Within DFT-r2SCAN, an interstitial O atom complexed with C on the Si site in 4H-SiC (4H polytype, charge 0, C1 symmetry, local vibrational mode: the 4th highest of 6, mostly of atoms other than the defect's O and C, in a phonon gap) (remark: its lab check passed, but had no case like this) is found to have a harmonic vibrational frequency of 689 cm-1 and an ω$_{harm}$ (¹²C → ¹³C at the defect's C) of 687 cm-1.
Mo_Pt defect in a free-standing 1T-PtSe$_2$ monolayer was studied in rev-vdW-DF2 (remark: such values missed their lab check), where its trap level E$_t$ − E$_v$ (+/0) equals 0.46 eV, its trap depth E$_c$ − E$_t$ (+/0) equals 0.84 eV, its (+1/0) charge transition level relative to the vacuum level equals -5.40 eV, its trap level E$_t$ − E$_v$ (0/-) equals 1.24 eV, its trap depth E$_c$ − E$_t$ (0/-) equals 0.07 eV and its (0/-1) charge transition level relative to the vacuum level equals -4.62 eV.
Within transition-state theory on r2SCAN+rVV10, the reaction Al(CH3)3(g) → Al(CH3)2* + CH3* (dissociative adsorption) at the two atoms of one dimer (bare As and bare As) on adsorbate-free c(4×4)β GaAs(001) (dimer at the centre of its block, simulation cell of 1.28 nm²) (remark: this method missed its lab check on barriers) is found to have a log rate (base 10, s⁻¹ per free site) with the gas at 1 Torr as the initial state, at 400 °C of -6.2, a log rate (base 10, s⁻¹ per free site) with the gas at 1 Torr as the initial state, at 550 °C of -5.0, a log rate (base 10, s⁻¹ per free site) with the gas at 1 Torr as the initial state, at 700 °C of -4.1, a log10[k(400 °C)/s⁻¹], starting from the adsorbed state of 1.6, a log10[k(550 °C)/s⁻¹], starting from the adsorbed state of 3.5 and a log10[k(700 °C)/s⁻¹], starting from the adsorbed state of 4.9.
Within ωB97M-V//r2SCAN+rVV10, MoO2Cl2 adsorbed on dimerized Si(100)-(2×1) surface saturated with one Cl atom per dimer atom (surface cell area 1.18 nm²) (remark: not checked against measurements) is found to have a molecular ΔE$_{ads}$ (negative for binding) of -0.34 eV.
an isolated neutral Y–Cd atom pair (lowest-energy state found, with respect to the isolated atoms) was studied in scalar-relativistic PBE0 (remark: not checked against measurements), where its E$_{int}$ at R = 1.3 Å equals 62.36 eV, its E$_{int}$ at R = 1.4 Å equals 42.81 eV, its E$_{int}$ at R = 1.5 Å equals 29.78 eV, its E$_{int}$ at R = 1.6 Å equals 20.81 eV, its E$_{int}$ at R = 1.8 Å equals 10.37 eV and its E$_{int}$ at R = 2 Å equals 5.173 eV.
Within rev-vdW-DF2, an adsorbed CH3C5H4 layer on rhodium (111) (supercell area of 1.01 nm²) (remark: a forced packing, past saturation) is found to have a φ (coverage 4.0 nm⁻²) of 3.48 eV and a Δq$_{Bader}$ per adsorbate (mean, negative for electron gain) at 4.0 nm⁻² of -0.29 e.
H$_3$O⁺-mediated Sn–O bond hydrolysis in Sn(OH)$_3$–OSn(OH)$_3$ (SnO$_2$ cluster model) in aqueous solution (1 M etchant, +2 explicit H2O, hydrolytic cleavage) was studied in PBE0-D3(BJ)/SMD//B3LYP-D4 (remark: this method missed its lab check; the change with temperature is unreliable; the metal has fewer neighbors than in many solids, so may react far more easily than its film; the metal may hold too few waters; ωB97M-V's barriers on metals are below measured ones; forms with a further bridge, which can be much lower, were left out), where its log10 of the reaction rate per bond in 1/s from the Eyring equation at 80 °C with 1 M etchant equals 5.2 and its log10 of the reaction rate per bond in 1/s from the Eyring equation at 160 °C with 1 M etchant equals 6.5.
Within rev-vdW-DF2, vanadium on W's site in free-standing monolayer WS2 (2H) under 4% biaxial tension (remark: not checked against measurements) is found to have a ΔH$_f$ of the neutral defect from bcc V and bcc W of -0.20 eV.
Within LAK on r2SCAN geometries, F-43m GaAs containing 3.4×10²⁰ cm⁻³ of C_As defects (1.56% of As sites) (periodically doped with neutral impurities, r2SCAN cell parameters from before doping, excluding SOC) (remark: not checked against measurements) is found to have an E$_c$(L) − E$_{CBM}$ in the undoped host of 0.271 eV and a change in L-valley energy upon doping, measured from the conduction band edge of 0.093 eV.
Within DFT (LDA), tetragonal (P42/nmc) HfO2 with Y on 6.25% of the cation sites, compensating vacancies on 1.56% of the O sites and uncompensated vacancies on 3.12% of the O sites (stress-free, one quasi-random Hf30Y2O61 cell) (remark: the same calculation in r2SCAN+rVV10 missed its lab check; the cell is held, and may deform if free; functionals disagree widely) is found to have a mean strain-clamped static permittivity, electronic plus ionic of 37.8, a smallest principal component of the clamped static dielectric tensor of 21.9, an intermediate principal static dielectric constant at constant strain of 42.9 and a largest principal static ε$_r$ at constant strain of 48.5.
The reaction N-H* + AsH3 → N-AsH2* + H2 on a-Si$_3$N$_4$ with 4.3 NH$_2$/nm² and 4.3 NH/nm² (surface cell area 1.16 nm²) was studied in rev-vdW-DF2//r2SCAN+rVV10 (remark: not checked against measurements; its edge-sharing tetrahedra may be unusually reactive; one patch of a glass that a learned potential made; the slab has a lower form), where its reaction energy before product desorption, relative to the separated reactants equals 0.24 eV, its overall energy change of reaction from isolated reactants to isolated products equals 0.35 eV and its by-product desorption energy equals 0.10 eV.
Within r2SCAN+rVV10, P42/nmc tetragonal HfO$_2$ containing 6.25% cerium on the metal sites (coherent with the (001) plane of the polar phase at -1% biaxial strain, in its own most stable orientation, one SQS supercell (Hf$_{30}$Ce$_2$O$_{64}$)) is found to have a crystal volume per cation-sublattice site of 33.07 Å3 and a mean biaxial stress (tension positive) of -3.6 GPa.
Within scalar-relativistic r2SCAN, an isolated neutral Ge–Tc atom pair (lowest-energy electronic solution found) is found to have an energy of the HOMO with the atoms 0.7 Å apart of -4.00 eV, an energy of the HOMO with the atoms 0.8 Å apart of -4.00 eV, an energy of the HOMO with the atoms 0.9 Å apart of -3.94 eV, an energy of the HOMO with the atoms 1 Å apart of -3.89 eV, an energy of the HOMO with the atoms 1.1 Å apart of -3.90 eV and an energy of the HOMO with the atoms 1.2 Å apart of -3.78 eV.
Within DFT-HSE06, an adatom of Cr on free-standing monolayer h-BN (remark: not checked against measurements) is found to have a binding energy of the free neutral atom to the sheet (positive if bound) of 0.01 eV.
An O atom (neighbours Ga at 1.82 Å (which has 4 O), In at 2.06 Å (4 O), In at 2.24 Å (5 O); 3.21 Å from the defect) at an O vacancy (charge +2; the missing O was bonded to 2 Ga and 1 Zn; nearest metals Zn at 2.1 Å, Ga at 2.7 Å, Ga at 2.9 Å, Ga at 3.3 Å and Ga at 3.3 Å) in a-InGaZnO (In:Ga:Zn = 1:2:1) (smeared by 1 eV, energy axis anchored to the peak position measured for ZnO) was studied in r2SCAN with half a core hole (remark: such values missed their lab check; a learned potential made the glass; includes a lasting rearrangement of the glass), where its O K-edge absorption threshold (taken at a cross-section of 0.25 Mb) equals 531.66 eV, its centre of gravity of the oxygen K-edge X-ray absorption spectrum over 528–548 eV equals 538.80 eV, its energy position of peak 1 of 2 in the O K-edge X-ray absorption near-edge structure equals 532.8 eV and its O K-edge absorption peak energy (2nd of 2 peaks) equals 538.3 eV.
Within DFT-HSE06, the F_O defect in a-In-Ga-O (In/Ga = 1/5) (site: O, original bonds: O–Ga 1.85 Å, O–Ga 1.90 Å, O–Ga 1.91 Å) (remark: a learned potential made the glass; not checked against measurements; one site in one model) is found to have an incorporation energy of ½F$_2$ into the O vacancy (initial charge 0, final charge +1, Fermi energy at the CBM, negative if exothermic) of -3.67 eV and an incorporation energy of ½F$_2$ into the O vacancy (initial charge +2, final charge +1, Fermi energy at the CBM, negative if exothermic) of -4.21 eV.
Within LAK on r2SCAN geometries, an O atom (bonded to 1 In, 1 Ga and 1 Zn; 3.24 Å from the defect) at an O vacancy holding one H (charge -1; as H on metal; the missing O was bonded to 2 Ga and 1 Zn; nearest metals Ga at 1.9 Å, Zn at 2.5 Å, Ga at 2.9 Å, Ga at 3.1 Å and In at 3.6 Å) in amorphous-phase InGaZnO$_4$ (remark: such values missed their lab check; a learned potential made the glass; metals trap two of the electrons, and in HSE06 such forms are almost never as stable as charge +1; includes a lasting rearrangement of the glass) is found to have a ¹⁷O quadrupolar coupling constant C_Q of 5.77 MHz.
Pca2₁ HfO$_2$ with Sc on 6.25% and Nb on 6.25% of the cation sites (zero external stress, one Hf$_{28}$Sc$_2$Nb$_2$O$_{64}$ SQS supercell, one domain, index 1 for the long axis and 3 for the polar axis, pointing along P relative to fluorite) was studied in DFT-PBEsol (remark: not checked against measurements), where its elastic constant C$_{44}$ equals 88 GPa, its elastic constant C$_{55}$ equals 89 GPa and its elastic constant C$_{66}$ equals 130 GPa.
an isolated pair of neutral Ne and Lu atoms (lowest electronic state found, spin-unrestricted) was studied in scalar-relativistic r2SCAN, where its net unpaired electron count at an internuclear distance of 0.6 Å equals 1, its net unpaired electron count at an internuclear distance of 0.9 Å equals 1, its net unpaired electron count at an internuclear distance of 1 Å equals 1, its net unpaired electron count at an internuclear distance of 1.1 Å equals 1, its net unpaired electron count at an internuclear distance of 1.2 Å equals 1 and its net unpaired electron count at an internuclear distance of 1.3 Å equals 1.
The reaction Hf(NMe2)4 → C8H23HfN4* + H* (by C-H scission; Hf(NMe2)4 = tetrakis(dimethylamido)hafnium) on clean TiSi$_2$(001) with the C54 structure (surface cell area 1.57 nm²) was studied in RPBE//r2SCAN+rVV10 (remark: not checked against measurements; the slab has a lower form), where its reaction energy before product desorption, relative to the separated reactants equals 0.53 eV.
Zr(NEt2)4 adsorbed on hydroxylated α-Al2O3(0001), with 15.3 bridging OH per nm² (adsorbed without dissociation, 0.73/nm²) was studied in rev-vdW-DF2//r2SCAN+rVV10 (remark: not checked against measurements), where its adsorption energy (negative if bound) equals -0.97 eV.
Within ωB97M-V without VV10//ωB97X-D3(BJ), gaseous Fe(CO)4(NH3) (name: amminetetracarbonyliron) (remark: not checked against measurements) is found to have an isotropic static electronic polarizability of 15.3 Å3.
gaseous Ni(acac)2 (acac: acetylacetonato) was studied in PBE0-D3(BJ) (remark: a ground state's spin is unsure), where its Ni-O bond length (central atom to ligand) equals 1.856 Å, its q$_{IAO}$ of the central Ni equals 1.10 e and its Bader charge of the central Ni atom equals 1.18 e.
the SiH$_3$–OSiH$_3$ + H2O reaction in aqueous solution (Si–O cleavage, cluster model of hydrogen silsesquioxane) (in neat water with 3 additional explicit waters, associative route) was studied in DLPNO-CCSD(T)/CBS//B3LYP-D4 plus ωB97M-V/SMD solvation (remark: this method missed its lab check; in ωB97M-V/SMD it lies below a neighboring minimum, so is no barrier from that side), where its ΔG(separated reactants → TS1) for Si-O formation with 2 H transfers at 25 °C equals 101.7 kJ/mol and its free energy of the second transition state (Si–O bond breaking and 2 hydrogen transfers) with respect to the isolated reactants at 25 °C equals 101.3 kJ/mol.